First-principles data

We ran transition-state theory on optB88-vdW//r2SCAN+rVV10 on (dimethylamino)trimethylsilane adsorbed on H-terminated Co(0001) with one H atom in every fcc hollow (0.84 nm² supercell, gas pressure 10 Pa) (remark: not checked against measurements; another reaction may be faster) and found that its log10 of the equilibrium site occupancy (fraction of sites) by the intact molecule at 250 °C, neglecting reactions is -6.0. When a fully strained (unrelaxed in-plane) epitaxial Zr layer on Nb(100) (film thickness of 3 monolayers) is calculated with r2SCAN+rVV10, the work function (WF) is 4.02 eV, the shortest interfacial bond length to substrate Nb is 2.98 angstrom, the abs(μ$_{spin}$) per atom (Hirshfeld, top layer) is 0.57 μ_B and the surface-layer d-band centre with respect to the Fermi level is 1.42 eV. When a Zn atom (bonded to 4 O; 3.35 Å from the defect) at an O vacancy (charge +2; the missing O was bonded to 1 Ga and 3 Zn; nearest metals Zn at 2.1 Å, Zn at 2.4 Å, Ga at 2.5 Å, Ga at 2.9 Å and Zn at 3.2 Å) in amorphous In-Ga-Zn-O (In:Ga:Zn = 1:3:6) is calculated with HSE06 on r2SCAN geometries (remark: such values missed their lab check; a learned potential made the glass; the structure isn't a minimum in HSE06; includes a lasting rearrangement of the glass), the ⁶⁷Zn quadrupolar coupling constant C_Q is 29.6 MHz. When Ir–hfac bond cleavage on Ir(211) (Ir(hfac)(CO)* → Ir(CO)* + hfac*) (hfac: hexafluoroacetylacetonate) is calculated with rev-vdW-DF2 (remark: this method puts whole depositions too far uphill), the surface reaction energy ΔE, each adsorbate in its own cell is -0.36 eV. We ran scalar-relativistic LDA on a single gas-phase pair of neutral Mg and Bi atoms (lowest state found, head-on (180° c.m. scattering), c.m. energies) (remark: not checked against measurements) and found that its distance of closest approach at 300 eV is 0.815 angstrom, its distance of closest approach at 1000 eV is 0.569 angstrom and its distance of closest approach at 3000 eV is 0.3935 angstrom. When the reaction Mo((CH3)3CN)2(N(CH3)2)(NH2)* → Mo((CH3)3CN)2(N(CH3)2)* + NH2* on Mo/N-terminated β-Mo2N(001) is calculated with rev-vdW-DF2 (remark: the program warned about an electronic state), the molybdenum-nitrogen distance in the activated complex (bond being broken) is 3.10 angstrom, the TS imaginary mode frequency with a frozen slab (absolute value) is 206 cm^-1, the q$_{Bader}$(ads) at the TS is -1.44 e and the ZPE(TS) − ZPE(reactant state) is -0.04 eV. When rhombohedral LiNbO$_{3}$ [R3c] (LiNbO$_{3}$-type, (11$\bar{2}$0)[1$\bar{1}$00] shear, other stress components relaxed) is calculated with r2SCAN (remark: not checked against measurements), the critical engineering shear strain at the stress peak is 17.5 %. When the gas-phase reaction of CuI with HCl giving the oxidative-addition product CuHClI is calculated with transition-state theory with Eckart tunneling on r2SCAN-D4//ωB97X-D3(BJ) (remark: the same calculation in ωB97M-V missed its lab check on rates; needs a change of spin, so may be far slower; may be far slower at low pressure; a path in another spin may be far faster), the decadic logarithm of the infinite-pressure rate coefficient in cm³ s⁻¹ molecule⁻¹ for the triplet route at 100 °C is -34.7, the decadic logarithm of the infinite-pressure rate coefficient in cm³ s⁻¹ molecule⁻¹ for the triplet route at 200 °C is -29.7, the decadic logarithm of the infinite-pressure rate coefficient in cm³ s⁻¹ molecule⁻¹ for the triplet route at 300 °C is -26.4 and the decadic logarithm of the infinite-pressure rate coefficient in cm³ s⁻¹ molecule⁻¹ for the triplet route at 400 °C is -24.1.